[SevenNet-0+D3(BJ) (machine-learned potential)] monoclinic Mg6 S5 Se1 [C2/m, No. 12]: shear modulus (Hill average) = 39.68 GPa, Young's modulus (Hill average) = 101.3 GPa, Poisson's ratio (Hill average) = 0.276, longitudinal speed of sound in a polycrystal = 6.501 km/s, transverse speed of sound in a polycrystal = 3.616 km/s, elastic Debye temperature = 461.3 K
[PET-MAD-S 1.6 (machine-learned potential)] KNaPH [P3m1]: shear modulus (Hill average) = 11.80 GPa, Young's modulus (Hill average) = 29.60 GPa, elastic constant C11 = 52.44 GPa, elastic constant C12 = 18.78 GPa, elastic constant C13 = 2.33 GPa, elastic constant C33 = 36.66 GPa
[PET-OMat-S (machine-learned potential)] monoclinic Al1 Cu1 S1 Se1 [Cc, No. 9]: shear modulus (Hill average) = 31.61 GPa, Young's modulus (Hill average) = 82.84 GPa, Poisson's ratio (Hill average) = 0.310, longitudinal speed of sound in a polycrystal = 5.284 km/s, transverse speed of sound in a polycrystal = 2.771 km/s, elastic Debye temperature = 338.1 K
[DFT-PBEsol] CsMgKTe2 [C2/m]: shear modulus (Hill average) = 5.68 GPa, Young's modulus (Hill average) = 14.92 GPa, highest zone-centre vibration of the computed cell = 255.8 cm⁻¹, Poisson's ratio (Hill average) = 0.312, longitudinal speed of sound in a polycrystal = 2.427 km/s, transverse speed of sound in a polycrystal = 1.267 km/s
[DFT-HSE06] monoclinic Al2 N6 Sc1 Y3 [C2/m, No. 12]: shear modulus (Hill average) = 106.4 GPa, Young's modulus (Hill average) = 263.9 GPa, energy of mixing from Sc2AlN3 and Y2AlN3 in the C2/m structure = 40.32 meV/atom, Poisson's ratio (Hill average) = 0.240, longitudinal speed of sound in a polycrystal = 7.823 km/s, transverse speed of sound in a polycrystal = 4.576 km/s
[MACE-MPA-0 (machine-learned potential)] monoclinic Ca2 N4 Sn1 Zr1 [P2/m, No. 10]: shear modulus (Hill average) = 97.54 GPa, Young's modulus (Hill average) = 240.2 GPa, Poisson's ratio (Hill average) = 0.231, longitudinal speed of sound in a polycrystal = 7.231 km/s, transverse speed of sound in a polycrystal = 4.277 km/s, elastic Debye temperature = 592.8 K
[vdW-DF-cx] tetragonal Cl1 F1 Rb1 [I4/mmm, No. 139]: shear modulus (Hill average) = 11.23 GPa, Young's modulus (Hill average) = 29.30 GPa, elastic constant C11 = 38.88 GPa, elastic constant C12 = 19.39 GPa, elastic constant C13 = 10.05 GPa
[EAM (force field)] Ta5Mo3 [P4/mmm]: shear modulus (Hill average) = 80.99 GPa, Young's modulus (Hill average) = 215.2 GPa, elastic constant C11 = 289.5 GPa, elastic constant C12 = 168.8 GPa, elastic constant C13 = 166.2 GPa, elastic constant C33 = 304.8 GPa